First-principles data

| crystal | symmetry | functional | remark | mixing energy relative to CaGe2O5 and BaGe2O5 in the P-1 structure [meV atom⁻¹] |
|---|---|---|---|---|
| ordered Ba0.5Ca0.5Ge2O5 | P1, no. 1 | HISS | doubtful: it includes the strain energy of another functional's geometry | 9.773 |